Calculated properties

formula; case; method; remark; transition-state energy (relative to the separated reactants) [eV]; activation barrier (from the adsorbed state) [eV]; shift of the transition-state energy by the inhibitor (inhibited less uninhibited surface, each at its best site) [eV]; reaction energy (from the separated reactants to the adsorbed products) [eV]
bare Ru(0001); "reaction Ru(tmm)(CO)3 → C7H5O3Ru* + H* (by C-H scission; Ru(tmm)(CO)3 = tricarbonyl(trimethylenemethane)ruthenium) at a full inhibitor layer of acetic acid (bound by AcOH → C2H3O2* + ½ H2; 7.6 per nm²), less one molecule per cell,, 1.57 nm² cell"; r2SCAN+rVV10; not checked against measurements; 1.52; 1.99; 5.15; 1.07